Calculated properties

| Formula | Symmetry | Functional | Wavenumber of the lowest optical phonon at the Γ point [cm^-1] | Highest Γ-point phonon frequency including LO–TO splitting [cm^-1] |
|---|---|---|---|---|
| ZnCN2 | I-4m2 | r2SCAN+D4 | 175 | 2272 |